Within HSE06, N4 Ti1 W2 Zr1 [Amm2] is found to have a formation energy of -1.02 eV per atom. Within MACE-MPA-0 (machine-learned potential), Al4 Cu1 Pt1 [R-3m] is found to have an elastic constant C44 of 41.66 GPa, a Poisson's ratio (Hill average) of 0.317, a longitudinal speed of sound in a polycrystal of 5.158 km/s, a transverse speed of sound in a polycrystal of 2.669 km/s and an elastic Debye temperature of 347.3 K. Within r2SCAN, vanadium phosphide [P-6m2] is found to have a phonon-limited resistivity at 300 K of 25.2 μΩ cm. Within LDA, Au2 Ba1 In1 Zn1 [F222] is found to have a density of states within about 0.4 eV of the Fermi level of 0.528 states/eV per atom.